* gas-phase reaction Cu(Me-amd)2 → Cu(Me-amd) + Me-amd, Me-amd: N,N'-dimethylacetamidinato: ωB97M-V//PBE0-D3(BJ) (remark: not checked against measurements) bond dissociation enthalpy, ΔH_298 266.7 kJ/mol, free energy change ΔG for the reaction at 298 K, 1 bar 216 kJ/mol, free energy change ΔG for the reaction at 500 K, 1 bar 177 kJ/mol, free energy change ΔG for the reaction at 700 K, 1 bar 137 kJ/mol
* alpha-alumina (space group R-3c), interstitial H (H_i), charge +1, C1 symmetry, local vibrational mode: the 3rd highest of 3, a bend or wag of H across its bond to O: r²SCAN change in harmonic vibrational frequency on ¹⁸O labelling of one ¹⁶O lying 1.00 Å from the H of the defect -5.1 cm-1
* polar orthorhombic (Pca21) HfO2 with Al on 6.25% of the cation sites and Nb on 6.25% of the cation sites, stress-free, one quasi-random Hf28Al2Nb2O64 cell: r²SCAN orientationally averaged static dielectric constant, clamped cell 23.3, ε_a at fixed strain (static, long axis) 19.4, static dielectric constant along b at fixed strain 25.6, clamped static relative permittivity along the polar axis c 24.9
* adsorbate-free W(110), surface W atom (bonded to H and 10 W; level with the adsorbate-free surface's top heavy atom; one of 2 alike) beside reacted SiH(NMe2)3 (split into C6H18N3Si (on W) and H (on W)), areal coverage of 0.88 per square nanometer: r²SCAN+rVV10 (remark: other products may be lower) r(W-H) 2.09 angstrom, smallest bonded W–W distance 2.67 angstrom, W-W bond length (max) 3.17 angstrom
* the reaction CHCCHO* → HCO* + CHC* on Co(0001): harmonic transition-state theory on RPBE//rev-vdW-DF2 log10 k_f(200 °C) in s⁻¹ 5.3, log10 k_f(300 °C) in s⁻¹ 6.7, log10 k_f(400 °C) in s⁻¹ 7.7, log10(k_rev/s⁻¹) at 300 °C, per site at unit coverages 9.1, log₁₀ of the surface reaction probability per collision from the gas phase at 300 °C 0.0
* a 5-atom Co cluster on bare NiAl(110), lowest form found, unreacted with the surface: r²SCAN+rVV10 (remark: this method missed its lab check) binding energy per atom relative to isolated adatoms (positive = bound) 0.25 eV, energy to remove one atom from the cluster as an isolated adatom 0.39 eV, per-atom atomization energy of the supported cluster, to free atoms and the bare surface 3.89 eV, E_3 + E_2 − E_N (adsorbed clusters, N the total number of atoms) 0.87 eV
* adsorbed H2O on amorphous Ta2O5 at an OH coverage of 4.7 groups per nm², not dissociated, surface concentration 0.79E14 cm-2: HSE06-D3//r²SCAN+rVV10 (remark: not checked against measurements; one small patch, and a learned potential made the glass; the surface is metastable, as it has a lower form) adsorption energy, defined as E(adsorbate/surface) − E(surface) − E(free adsorbate) -0.71 eV
* amorphous-phase Ga2O3, O atom (bonded to 2 Ga; 2.92 Å from the defect) at an O vacancy holding one H (charge +1; as H on metal; the missing O was bonded to 3 Ga; nearest metals Ga at 1.9 Å, Ga at 2.2 Å, Ga at 2.3 Å, Ga at 3.3 Å and Ga at 3.7 Å): r²SCAN (remark: not checked against measurements; a learned potential made the glass; without the cell's charged background, about 0.2 eV higher per unit of positive charge; with the core hole its sign may differ) initial-state oxygen 1s core-electron binding energy minus its mean value in the film without defects -0.40 eV, initial-state chemical shift of the O 1s XPS binding energy from the same atom's defect-free value 0.13 eV